DFT results

At the DFT-PBEsol level, Ga4InN5 (R3m, #160) shows a conduction-band effective mass of 0.12 m_e. At the DFT-PBEsol level, LuScAl4O8 (C2/m) shows a density of states within about 0.4 eV of the Fermi energy of 0.259 states/eV per atom. At the DFT-PBEsol level, delafossite CuAlO2 (R-3m) (+1.6% biaxial strain in the (0001) plane) shows a lattice parameter a of 2.896 Å, a c-axis length of 16.84 Å, a mass per unit volume of 4.989 g/cc, an average nearest-neighbor distance of 1.871 Å, a smallest first-neighbour distance of aluminum of 1.925 Å and a largest Al–ligand distance in the first coordination shell of 1.925 Å. Experiment gives unstrained CuAlO2 (delafossite, R-3m) a density of 5.06 g/cm³. Experiment gives unstrained CuAlO2 (rhombohedral, R-3m) a = 2.864, c = 16.95 Å. At the DFT-PBEsol level, AlInTi4N2 (P-6m2, #187) (-2.4% biaxial strain in the (11-20) plane) shows a lattice parameter a of 2.968 Å, a c-axis length of 13.40 Å, a mass per unit volume of 5.757 g/cc, an average nearest-neighbor distance of 2.233 Å, a smallest first-neighbour distance of aluminum of 2.760 Å and a largest Al–ligand distance in the first coordination shell of 3.058 Å. According to PET-OMAD-S (machine-learned potential), Al2Sc3YN6 (P3m1, #156) (P3m1 order with 17% unlike pairs) has a cell volume per atom of 10.7 A^3/atom. According to HSEsol, MoVSeTe3 (P3m1) has a largest local magnetic moment (spin contribution) of 1.369 Bohr magnetons. At the PBE0@PBE level, Cs2LiLaI6 (Fm-3m) (remark: doubtful: the result may have an error that comes from the set-up or the analysis) shows a computed band gap of 7.01 eV. At the SevenNet-l3i5 (machine-learned potential) level, Sn2ScNaO6 (I-42m, #121) shows a formation energy per atom of -1.95 eV per atom. According to DFT-PBEsol, Co9NbTa2 (R3m, #160) has a mass per unit volume of 11.84 g/cc, an average nearest-neighbor distance of 2.456 Å, a lattice parameter a of 5.089 Å, a c-axis length of 18.49 Å and a ⟨d_NN⟩ (Nb site, 12-fold coordination) of 2.552 Å. At the DFT (LDA) level, In3GaSe2S2 (P3m1) (+4.5% biaxial strain in the (0001) plane) (remark: doubtful: the gap is so narrow that the bands may be crossed or inverted) shows a computed lowest direct band-gap energy E_dir of 0.165 eV. According to DFT (LDA), TaSbO5 (I4mm, #107) has a cell volume per atom of 18.3 A^3/atom. According to PET-OMat-S+D3(BJ) (machine-learned potential), MoSTe (R3m, #160) (+1.2% biaxial strain in the (0001) plane) has a softest optical mode frequency at q = 0 (negative if unstable) of 169.2 cm-1. At the DFT-PBE level, NbP (niobium phosphide) (I4_1md, #109) (+0.75% biaxial strain in the (100) plane) shows a cell volume per atom of 16.2 A^3/atom. At the DFT-PBEsol level, WCu2O4 (Fd-3m, #227) shows a softest optical mode frequency at q = 0 (negative if unstable) of 14.18 cm-1. According to PET-OMAD-S (machine-learned potential), a 2D form of HfSe2 (hafnium diselenide) has an in-plane ⟨Y_2D⟩ of 59.73 N/m. At the PBE+U level, MnHf2Tl2F14 (C2/m, #12) shows a lattice parameter a of 9.495 Å, a lattice constant b of 7.139 Å, a c-axis length of 9.268 Å and a β (conventional cell) of 93.00 degrees. According to DFT-PBEsol, FePI (Pmn21) (-2% uniaxial strain along [010]) has a computed band gap of 0.43 eV. According to rev-vdW-DF2, AlAgZn2 (F-43m, #216) (on the lattice of Li2AgAl) has a computed band gap of 0.00 eV. According to DFT-r2SCAN, marcasite-type ruthenium diphosphide has a G_Hill of 153.2 GPa, a modulus of elasticity (Hill average) of 366.5 GPa, a VRH Poisson's ratio of 0.197, a longitudinal sound velocity v_l (polycrystalline) of 8.087 km/s and a v_t (polycrystal) of 4.970 km/s. At the AM05 level, GeSnSTe (P4/mmm, #123) (at 8 GPa) (remark: doubtful: the gap is so narrow that the bands may be crossed or inverted) shows a computed lowest direct band-gap energy E_dir of 0.194 eV. At the revPBE level, RuCo3SiGe (Pm, #6) shows a density of states within about 0.4 eV of the Fermi energy of 1.043 states/eV per atom, an electron spin polarization in an energy window around E_F of -13.00 % and a largest local magnetic moment (spin contribution) of 0.779 Bohr magnetons. According to GFN1-xTB (tight binding), Ga5InAs5Sb (P3m1, #156) has a bulk modulus B of 58 GPa. At the HSEsol level, SiSn (P6_3mc, #186) (at 2 GPa) shows a computed band gap of 0.76 eV. According to DFT-PBEsol, GaB2AsSb2 (Imm2, #44) has a computed band gap of 0.30 eV. According to HSE06@PBE, CsKH6SnO6 (R3, #146) (+3% biaxial strain in the (0001) plane) has a computed band gap of 5.40 eV. According to vdW-DF-cx, CoMo2 (Fmmm) has a v_t (polycrystal) of 2.800 km/s and a Debye temperature from elastic constants of 393.4 K. At the HSE06@PBE level, K2BaS2 (P-3m1, #164) shows a computed band gap of 3.72 eV. According to DFT-PBE, AlB2-type YB2 (P6/mmm) (-1% biaxial strain in the (0001) plane) (remark: without LO-TO splitting) has a highest Γ-point phonon frequency of 630 cm-1. According to MACE-MPA-0 (machine-learned potential), Cu2GaInO4 (P-3m1) has a G_Hill of 43.82 GPa, a modulus of elasticity (Hill average) of 118.1 GPa, an elastic modulus C11 of 176.9 GPa, an elastic modulus C12 of 83.62 GPa, an elastic modulus C13 of 87.24 GPa and an elastic modulus C33 of 336.9 GPa. At the DFT-r2SCAN level, Ga8As7P (P3m1, #156) (-2.4% biaxial strain in the (0001) plane) shows a cell volume per atom of 21.5 A^3/atom. According to DFT-r2SCAN, MnP-type PdSi (Pnma) has a density of states within about 0.2 eV of the Fermi energy of 0.239 states/eV per atom. According to PET-OMat-S (machine-learned potential), RuCoIrSi6 (P3m1) has a G_Hill of 41.22 GPa, a modulus of elasticity (Hill average) of 114.2 GPa, an elastic modulus C11 of 212.6 GPa, an elastic modulus C12 of 116.9 GPa, an elastic modulus C13 of 157.4 GPa and an elastic modulus C33 of 213.3 GPa.